At the r2SCAN+rVV10 level, NH3 on NH2/H-terminated Si(100)-(2×1), one of each per dimer, with the NH2 groups all on one side of the dimer row (coverage 0.85 × 10¹⁴ cm⁻², molecular state) (remark: not checked against measurements) shows an adsorption energy E_ads (negative = exothermic) of -0.41 eV. At the DFT-r2SCAN level, the asymmetric 19° boundary between (5 2 -7 -16)- and (1 5 -6 -17)-terminated grains of hcp Ru shows a maximum interstitial hole radius, hole centre to nearest atom centre of 2.09 Å. At the r2SCAN on r2SCAN+rVV10 geometries level, a surface Hf atom (bonded to 6 O, and to Cl of the adsorbate; 1.7 Å below the adsorbate-free surface's top heavy atom; one of 2 alike) beside the adsorbed product of the step O-H* + HfCl4 → O-HfCl3* + HCl on hydroxylated monoclinic HfO2(-111) surface (2.3 terminal OH/nm², 2.3 bridging OH/nm²) (surface coverage 0.76 nm⁻²) (remark: the product may have lower forms) shows an atoms-in-molecules (AIM) charge on Hf in the ground state of 2.60 e and an atoms-in-molecules (AIM) charge on Hf with the core vacancy present and its charge counted of 2.73 e. At the RPBE ΔSCF on r2SCAN+rVV10 geometries level, an N atom (bonded to O and Co, and to Si and Ni of the surface) of intact adsorbed Co(CO)3(NO) on bare NiSi(010), in the setting Pnma, whose b is the shortest axis (coverage 0.89 per nm²) (remark: its lab check passed, but had no case like this; the thin slab distorts; the surface is metastable, as it has a lower form; partly dissociated, with a bond stretched by over 18%; a bond of the surface opens) shows a N 1s core-level binding energy relative to E_F (calibrated against one experimental peak) of 398.62 eV. According to rev-vdW-DF2, the (112) slab of tetragonal MoSi2 with one Ir atom substituted at the Mo site 1.1 Å below its Si-terminated surface (remark: this method missed its lab check on pure metals) has a substitutional formation energy E_form (Ir supplied by solid iridium, Mo removed to solid molybdenum) of -0.21 eV and an E_seg (vs. equivalent site 5.0 Å deep, negative when this site is preferred) of -0.66 eV. According to rev-vdW-DF2 on r2SCAN+rVV10 geometries, the reaction Si-CH3 + H2O → Si-OH + CH4 of one molecule with one Si-CH3 bond in porous organosilicate glass (SiCOH) with two methyl groups to three Si (modelled as Si27C18O45H54) (mean over 3 typical bonds) (remark: barely checked against measurements; the glass is a bond-switching model; probably about 0.2 eV too low, to judge by coupled cluster on molecules) has a reaction barrier measured from the free molecule and the empty glass of 1.82 eV and a barrier to reaction from the molecule's energetically most favourable state beside the bond of 2.14 eV. At the HISS level, a near-interface Si dangling bond with one Ge and two Si back-bonds under HfO2/SiO2 on Si-strained Si0.5Ge0.5(001) (0.5 Å into the Si0.5Ge0.5 from interface 1, the upper (001) face of Si0.5Ge0.5 against SiO2, total charge 0, reaction: Si• + H2 → Si-H + H) (remark: one path at one site in one model; the bonds that change differ from those named; the released atom ends up bonded, not free; the same calculation in HSE06 missed its lab check) shows a relative energy of the initial state (zero: separated neutral dangling bond and H2 gas molecule) of -0.25 eV, a ΔE_TS vs. DB⁰ + H2(g) of 1.29 eV, an E_FS relative to neutral DB + H2(g) of -0.02 eV and a reaction energy from isolated reactants to isolated products of 1.01 eV. According to B2GP-PLYP-D3(BJ)//ωB97X-D3(BJ), the gas-phase dissociative ionization e⁻ + iBu → CH3CH(CH)CH3⁺ (rearranged) + H + 2 e⁻ (parent molecule: isobutyl radical) (remark: not checked against measurements) has a thermochemical threshold E_th(0 K) of 10.16 eV. According to ωB97X-D3(BJ), gaseous HfH4⁻ (doublet, anion of: hafnium tetrahydride) has a Hirshfeld charge q(Hf) of 0.09 e, a Hirshfeld (stockholder) charge of each H atom of -0.27 e, a Hirshfeld spin population on the Hf atom of 0.92 and a Hirshfeld N_α − N_β for each H atom of 0.02. At the ωB97M-V/C-PCM//B3LYP-D4 level, Si–N scission by HF(aq) at Si(NH2)2-NH in cyclo-Si(NH2)2NH(SiH2NH)2 (Si3N4 cluster model) (3 extra explicit H2O, [etchant] = 1 M, associative pathway) (remark: this method missed its lab check; probably overstates the barrier, as another protonated group would leave first; ωB97M-V's Si-N barriers are far below those from measured etch rates) shows a maximum Gibbs energy rise from the reactants or any minimum to a later transition state at 25 °C of 44.1 kJ/mol and a common logarithm of the transition-state theory (TST) rate per bond per second in 1 molar etchant at 25 °C of 5.1. According to r2SCAN+rVV10, Nd in place of Hf at the 180° domain wall on (010) in polar orthorhombic (Pca21) Hf0.5Zr0.5O2 (with the tetragonal pattern reversed and the polar layers in register, which is locally Pbca, cations ordered in planes that alternate along c, charge -1, defect at (0, 0, 0) of the non-polar parent's cell, one defect per 53 Å² of wall) has a shortest neodymium bond at the most stable domain-wall position of 2.22 Å, a Q_B(Nd), lowest-energy site at the wall of 2.20 e, a shortest neodymium bond in the energetically preferred domain of 2.21 Å and a Bader charge on Nd in the energetically favoured domain of 2.21 e. According to rev-vdW-DF2, the elementary step CH3CH(O)CH2NCH* → CH3CH(O)CH2NC* + H* on the Ni-terminated (100) surface of δ-Ni2Si (axes b < a < c) (remark: not checked against measurements) has a reaction energy E_rxn, non-interacting separate adsorbates of 0.27 eV.